Calculated properties

According to DFT-PBEsol, Ge2O6Ti (C222) (at a pressure of 7.5 GPa) has an atomic volume of 16 Å^3/atom.
At the DFT-PBEsol level, Al2O6SrTi (P4/mmm) shows an atomic volume of 10 Å^3/atom.